DFT results

TASK predicts that C_O near the a-HfO$_{2}$/a-In$_{3}$GaZn$_{2}$O$_{8}$ interface (at a depth of 2.5 Å in amorphous In$_{3}$GaZn$_{2}$O$_{8}$ from interface 1) (remark: one site in one model; one charge is only metastable; the glass itself may hold the carrier; includes a wider rearrangement of the stack; its depth differs with its charge; the same calculation in HSE06 missed its lab check) has a (+4/+3) charge transition level above the VBM of amorphous In$_{3}$GaZn$_{2}$O$_{8}$ of 2.76 eV and a (+2/+1) charge transition level above the VBM of amorphous In$_{3}$GaZn$_{2}$O$_{8}$ of 2.94 eV.